{"compound": "S5 Se1 W3", "system": "two-dimensional crystal, uniaxially strained by +2.25% along a shortest lattice vector, transverse dimensions unchanged", "method": "GFN1-xTB (tight binding)", "electron band mass [m_e]": 0.39}
{"compound": "Br1 N1 Ta1", "space_group": "P3m1", "method": "PBE+D3(BJ)", "DOS near EF (about ±0.4 eV) [states/eV per atom]": 0.424}
{"compound": "Ba1 Mn1 O6 Sr1 W1", "space_group": "F-43m", "method": "DFT (PBEsol)", "lattice parameter a [Å]": 8.073, "density [g/cm³]": 7.067, "average nearest-neighbor distance ⟨dNN⟩ [Å]": 2.131, "minimum first-shell distance around O [Å]": 1.927, "distance from O to its farthest first-shell neighbor [Å]": 2.109}
{"compound": "Co1 Fe1 Pt1", "space_group": "C2/m", "system": "(100)-plane biaxial strain: +3%", "method": "DFT (LDA)", "average volume per atom [Å³ per atom]": 12.6}
{"compound": "Ge1 O4 Ti1", "space_group": "P312", "system": "same cell size and shape as GeSiO4", "method": "DFT (r2SCAN)", "electron band mass [m_e]": 2.47}
{"compound": "O3 Sn1 Zn1", "space_group": "R32", "method": "LDA+U", "second-order elastic constant C13 [GPa]": 123.5, "second-order elastic constant C33 [GPa]": 267.0, "second-order elastic constant C44 [GPa]": 59.97, "VRH Poisson's ratio": 0.348, "polycrystalline longitudinal elastic wave velocity vl [km s⁻¹]": 6.237, "polycrystalline transverse sound velocity [km s⁻¹]": 3.009}
{"compound": "Cu1 O2 Sn1", "space_group": "Imma", "system": "(100)-plane biaxial strain: -1%", "method": "DFT (PBEsol)", "average volume per atom [Å³ per atom]": 16.4}
{"compound": "GaAlNP", "space_group": "P3m1", "method": "SevenNet-l3i5 (machine-learned potential)", "GH [GPa]": 30.08, "VRH Young's modulus [GPa]": 80.99, "second-order elastic constant C11 [GPa]": 122.3, "second-order elastic constant C12 [GPa]": 66.70, "second-order elastic constant C13 [GPa]": 61.20, "second-order elastic constant C33 [GPa]": 175.0}
{"compound": "L12 FePt3", "space_group": "Pm-3m", "method": "MACE-MPA-0 (machine-learned potential)", "remark": "not the ground state", "polycrystalline longitudinal elastic wave velocity vl [km s⁻¹]": 4.623, "polycrystalline transverse sound velocity [km s⁻¹]": 2.365, "θD from the mean sound velocity [K]": 320.2}
{"compound": "Te2 W1", "space_group": "R3m", "method": "rev-vdW-DF2", "K0 [GPa]": 40}
{"compound": "ordered Sn0.25Si1.25Ge0.5C", "space_group": "P3m1", "system": "(10-10)-plane biaxial strain: +0.5%", "method": "DFT (r2SCAN)", "calculated band gap [eV]": 0.00}
{"compound": "ordered AlSe0.5S0.5", "space_group": "P-6m2", "method": "DFT (LDA)", "average volume per atom [Å³ per atom]": 22.7}